Al3PdBa in I4mm
functional: r2SCAN meta-GGA
average volume of barium atoms by Bader partitioning: 25.6 Å^3
average volume of palladium atoms by Bader partitioning: 31.7 Å^3
average volume of aluminum atoms by Bader partitioning: 18.3 Å^3

CoCeKF6 in P-31c
functional: r2SCAN+U
Vzz at the K nucleus: 0.079 ×10²¹ V/m²
K-site field-gradient asymmetry parameter: 0.00
magnitude of the K quadrupole coupling constant: 0.116 MHz
highest-frequency K NQR line: 0.058 MHz
Vzz at the Co nucleus: 9.50 ×10²¹ V/m²
Co-site field-gradient asymmetry parameter: 0.00

Sr6Ge2ON in Fm-3m
functional: r2SCAN+rVV10
Im ε_inter at ħω = 0.5 eV: 9.1
Im ε_inter at ħω = 0.75 eV: 4.4
Im ε_inter at ħω = 1 eV: 3.4
Im ε_inter at ħω = 1.25 eV: 1.8
Im ε_inter at ħω = 1.5 eV: 1.5
Im ε_inter at ħω = 2 eV: 1.6

CrPd6Bi in P4/mmm
functional: r2SCAN meta-GGA
N_3d(EF) of Cr in states/(eV·Cr atom): 1.77
N_4d(EF) of Pd in states/(eV·Pd atom): 0.57
N_6s(EF) of Bi in states/(eV·Bi atom): 0.074
N_6p(EF) of Bi in states/(eV·Bi atom): 0.38

LiPr4CuO8 in Cmmm
functional: r2SCAN meta-GGA
ΔEf: -2.9 eV atom⁻¹

PbCrPaO6 in P312
functional: r2SCAN meta-GGA
Bader partial charge averaged over Pb sites: 2.14 e
Bader partial charge averaged over Cr sites: 1.89 e
Bader partial charge averaged over Pa sites: 3.04 e
Bader partial charge averaged over O sites: -1.18 e

AuAsSe in Cm
functional: r2SCAN+rVV10
average volume of gold atoms by Bader partitioning: 22.6 Å^3
average volume of arsenic atoms by Bader partitioning: 20.9 Å^3
average volume of selenium atoms by Bader partitioning: 23.8 Å^3

HgMgSe2 in Pna21
functional: HSE06 hybrid DFT
calculated band-gap energy: 1.8 eV

Ga2RhRuY in I-4m2
functional: r2SCAN meta-GGA
colour parameter L*: 78
a*: -2
CIELAB b*: 9
CIELAB chroma C*: 9

GaSrGe in Imm2
functional: r2SCAN meta-GGA
Ga 4s electron count per atom (filled states): 1.2
occupied Ga 4s band center relative to the Fermi level: -7.38 eV
Ga 4p electron count per atom (filled states): 2.5
occupied Ga 4p band center relative to the Fermi level: -3.37 eV
Ge 4s electron count per atom (filled states): 1.3
occupied Ge 4s band center relative to the Fermi level: -9.32 eV

BiP2O6 in Cmcm
functional: r2SCAN meta-GGA
Bi 6s electron count per atom (filled states): 1.8
occupied Bi 6s band center relative to the Fermi level: -10.30 eV
Bi 6p electron count per atom (filled states): 1.7
occupied Bi 6p band center relative to the Fermi level: -4.28 eV
P 3p electron count per atom (filled states): 1.0
occupied P 3p band center relative to the Fermi level: -7.65 eV

HgS2O7 in P21/c
functional: r2SCAN meta-GGA
pressure derivative of the band gap: 53.2 meV/GPa
calculated change in band gap per unit volumetric strain: -1.13 eV
calculated dE_g^dir/d ln V: -1.35 eV
B: 21.3 GPa

Hf2BBi in R-3m
functional: r2SCAN meta-GGA
N_5d(EF) of Hf in states/(eV·Hf atom): 0.67
N_2p(EF) of B in states/(eV·B atom): 0.18
N_6s(EF) of Bi in states/(eV·Bi atom): 0.028
N_6p(EF) of Bi in states/(eV·Bi atom): 0.63

SrPd2As in Pnma
functional: r2SCAN meta-GGA
Bader partial charge averaged over Sr sites: 1.38 e
Bader partial charge averaged over Pd sites: -0.45 e
Bader partial charge averaged over As sites: -0.47 e

ZrCoSr2O6 in Fm-3m
functional: r2SCAN+U
average volume of strontium atoms by Bader partitioning: 15.7 Å^3
average volume of cobalt atoms by Bader partitioning: 6.5 Å^3
average volume of zirconium atoms by Bader partitioning: 9.6 Å^3
average volume of oxygen atoms by Bader partitioning: 12.3 Å^3

Ga2GdCeI2 in P3m1
functional: r2SCAN+rVV10
smallest gallium–gallium separation d_min: 2.53 Å
distance between the nearest gadolinium and gallium atoms: 2.98 Å
distance between the nearest cerium and gallium atoms: 3.04 Å
distance between the nearest gadolinium and iodine atoms: 3.16 Å
distance between the nearest cerium and iodine atoms: 3.24 Å